DFT results

Formula; Space group; Case; Theory; Remark; Result
TaPd9Sb2; P4/mmm; -; LDA; -; mean density of states in a window of roughly ±0.4 eV centred on EF 0.541 states/eV per atom
TiWB2; Amm2; neutral W_Ti center, 28-atom cell, chemical potentials of the pure elements; optB88-vdW; doubtful: it includes the strain energy of another functional's geometry; formation enthalpy 1.39 eV
In2MnZr2S6; C2/m; -; r²SCAN+rVV10; not the ground state; calculated E_gap 0.68 eV
Hf3CN2; P4/mmm; -; optB88-vdW; -; mean density of states in a window of roughly ±0.4 eV centred on EF 0.250 states/eV per atom
CuPSe; Pnma; (001)-oriented surface, 8.0 Å thin film; HISS; -; calculated E_gap 0.00 eV
MgCd4S3Te2; Cm; -; HSE06; -; calculated E_gap 0.99 eV
Zr5FePt2; Pbam; (100)-oriented surface, 10.7 Å thin film; PET-OMat-S (machine-learned potential); -; surface energy per unit area 1.27 J m-2
TiTa; Cmmm; (100) surface, 6.9 Å film; r2SCAN; -; "average nearest-neighbor distance ⟨dNN⟩ 2.729 Å; minimum distance between any two atoms 2.686 Å"
AgInZrTe3; P2_1/m; (010)-oriented surface, 6.1 Å thin film; PET-OMat-S (machine-learned potential); -; surface energy per unit area 0.34 J m-2
Y3Co2Zn; P4/mmm; (110) surface, 7.1 Å film; PBEsol+DMFT; -; "largest long-lived d-shell local moment in the paramagnetic state 0.296 μB; largest instantaneous d-electron local moment 1.473 μB; m*/m_band 1.248"
Cs2ZnPo2; C2/c; Cd_Zn center, substitution level 1/6; HISS; -; "calculated largest gap near EF 2.301 eV; calculated energy separation between the highest filled and lowest empty states 2.301 eV"
VAl5; P6322; -; HSE06; -; "mean density of states in a window of roughly ±0.4 eV centred on EF 0.355 states/eV per atom; degree of spin polarisation around EF -47.36 %; maximum atom-resolved spin moment 1.334 μB"
Fe4CoAl2; R-3m; (0001)-oriented surface, 5.8 Å thin film; PBEsol; -; net magnetization 1.26 μ_B/atom
antifluorite Mg2Ge; Fm-3m; Y substituting for Mg, 1 in 32; AM05; -; ΔE_sub -0.28 eV
WFePd6; P4/mmm; neutral Pd_Fe center, supercell of 32 atoms; r2SCAN; -; "avg. 1NN radial relaxation around the defect (+ outward, − inward) 0.046 Å; max. displacement of host atoms 0.077 Å"
MgIn2Se4; I-4; Ge_In center (site 1 of 2), substitution level 1/10; r2SCAN; -; "net spin magnetic moment per cell 1 μB; maximum atom-resolved spin moment 0.159 μB"
ScCu9Ga2; C2/m; -; BLYP; -; mean density of states in a window of roughly ±0.4 eV centred on EF 0.464 states/eV per atom
CaB12Sn; Fm-3m; Al substituting for B, 1 in 48; SevenNet-l3i5 (machine-learned potential); -; ΔE_sub 1.85 eV
CaRhCoP2; I-4m2; neutral Rh_Co center, supercell of 25 atoms; PBEsol+DMFT; -; "largest long-lived d-shell local moment in the paramagnetic state 0.442 μB; largest instantaneous d-electron local moment 1.421 μB"
Y4PSe2S; P2/m; Cl_S center, substitution level 1/4; HSE06; -; ΔE_sub 1.96 eV
CuZn8; I4/mmm; (100)-oriented surface, 8.0 Å thin film; rMS-RPBEl; -; E_vac − EF 4.07 eV
Mg2YPd4Al; R-3m; -; optB88-vdW; doubtful: it includes the strain energy of another functional's geometry; formation enthalpy -0.80 eV/atom
Ni8AgCu3Sn4; P4/mmm; Ga_Sn center (next to 4 Ag, 2 Cu and 8 Ni), substitution level 1/8; LDA; -; mean density of states in a window of roughly ±0.4 eV centred on EF 0.585 states/eV per atom
Na3Ca3AlSb4; P6_3mc; Sc_Ca center, substitution level 1/12; r2SCAN; -; "lattice parameter a 10.03 Å; c lattice constant 7.511 Å; ⟨d⟩ from the doped site to its 14 NNs 3.519 Å; volumetric strain based on volume per atom -1.303 %"